Simulation summary

## adsorbate-free Ge(100) with buckled Ge-Ge dimers in a p(2×2) arrangement, surface Ge atom (bonded to 3 Ge, and to Ga of the adsorbate; 0.2 Å below the adsorbate-free surface's top heavy atom; one of 2 alike) beside reacted GaEt3 (split into C4H10Ga (on Ge) and C2H5 (on Ge)), adsorbed at an areal density of 0.78/nm²
r2SCAN on r2SCAN+rVV10 geometries results
remark: other products may be lower
ground-state Bader charge of Ge: -0.15 e
Ge Bader charge (core-hole state, incl. hole charge): -0.43 e
full span of initial-state Ge 3d5/2 XPS shifts within the set of like atoms (highest − lowest): 0.18 eV